Computed values

Al(C2H5)3 adsorbed on Al-terminated γ-TiAl(110) precovered with 17.5 F per nm², 1.37 nm² cell | rev-vdW-DF2 (remark: the surface itself rearranges; the layer has a lower arrangement that the search missed; the search may have missed a lower arrangement of the layer; may include a further rebuilding of the surface) | longest Al-C bond length in the adsorbate: 2.01 angstrom | maximum C–C bond distance in the adsorbate: 1.54 angstrom